crystal & space group & theory & free-carrier plasma energy [eV] \\
\hline
tetragonal BaAg2As2 & I4/mmm, #139 & r2SCAN, from the optical spectrum & 2.50 \\
orthorhombic Na4In2H & Cmmm, #65 & r2SCAN+rVV10, from the optical spectrum & 3.18 \\
trigonal BaTh2P3 & P-3m1, #164 & r2SCAN+rVV10, from the optical spectrum & 2.98 \\
hexagonal BaPbSn4 & P6/mmm, #191 & r2SCAN, from the optical spectrum & 6.07 \\
Li2Cd3 & P4/mbm & r2SCAN, from the optical spectrum & 6.02 \\
trigonal Y5HfCu6Si6 & P-31m, #162 & r2SCAN, from the optical spectrum & 3.06 \\
orthorhombic CaMgGa & Pnma, #62 & r2SCAN, from the optical spectrum & 3.48 \\
monoclinic K5Bi4 & C2/m, #12 & r2SCAN+rVV10, from the optical spectrum & 1.20 \\